Computed values

DFT (PBEsol) predicts that Hg$_2$SiTe$_4$ [C2, No. 5] has a V/N of 31.4 Å³/atom. DFT (r2SCAN) predicts that TiZr$_2$CrN$_4$ (titanium zirconium chromium nitride) [R3m, No. 160] has a near-Fermi-level density of states (DOS, window half-width ≈ 0.2 eV) of 0.281 states/eV per atom, a spin polarisation near the Fermi level of -23.05 % and a largest on-site spin moment of 2.455 Bohr magnetons. LAK gives BaAgAsO$_4$ [P$\bar{4}$2c, No. 112] a computed E$_g$ (direct) of 2.355 eV. rVV10 predicts that C$_4$H$_8$N$_2$S$_4$ [C2/m, No. 12] (remark: without LO-TO splitting) has a highest Γ-point phonon frequency of 3100 cm-1. r²SCAN+rVV10 predicts that In3Ga2AsSb4 [R3m] has a V/N of 30.9 Å³/atom. DFT-LDA gives Ca2PbO3 [P-3m1] a computed E$_g$ (direct) of 2.198 eV. hybrid DFT (HSE06) gives CrV$_3$C$_2$N$_2$ [P$\bar{6}$m2, No. 187] a largest on-site spin moment of 1.215 Bohr magnetons. HISS predicts that CsVCl$_6$ (cesium vanadium chloride) [R$\bar{3}$m, No. 166] has an elastic modulus C$_{33}$ of 17.30 GPa, an elastic modulus C$_{44}$ of 0.37 GPa and an isotropic Poisson ratio (VRH) of 0.377. DFT-LDA gives Mg$_2$LiAlTe$_4$ (magnesium lithium aluminum telluride) [I$\bar{4}$2m, No. 121] (remark: doubtful: it includes the strain energy of another functional's geometry) an E$_f$ of -0.75 eV per atom. GFN1-xTB (tight binding) predicts that Ti$_6$O (titanium oxide) [P$\bar{3}$1c, No. 163] ((10$\bar{1}$0) plane strained biaxially by +3.6%) has a strain energy E$_s$ of 31.93 meV per atom and an average in-plane stress (tensile positive) of 8.278 GPa. hybrid DFT (HSE06) predicts that Lu$_3$O$_8$ (lutetium oxide) [P$\bar{6}$2m, No. 189] has a V/N of 14.5 Å³/atom. DFT (r2SCAN) predicts that rhombohedral Ba$_2$BiTaO$_6$ (-2.4% [11$\bar{2}$0] uniaxial strain) (remark: doubtful: the cells may differ in a second way, such as a distortion that only some of them made, so their differences needn't come from the stated change) has an average electron effective mass of 0.48 m₀. DFT (r2SCAN) predicts that Cu12InSn2 [I4/m] has a near-Fermi-level density of states (DOS, window half-width ≈ 0.4 eV) of 0.251 states/eV per atom. MACE-MPA-0 (machine-learned potential) predicts that the Nb-Mo-Pd compound Nb$_6$MoPd [Cmmm, No. 65] (remark: without LO-TO splitting) has a highest Γ-point phonon frequency of 220 cm-1. PET-OMat-S (machine-learned potential) gives Pb$_3$CdSSe$_3$ [P4mm, No. 99] ((001) plane strained biaxially by -1%) a V/N of 27.5 Å³/atom. HSE12s gives Hg3Cd3SSe5 [P3m1] a computed band gap E$_g$ of 0.65 eV.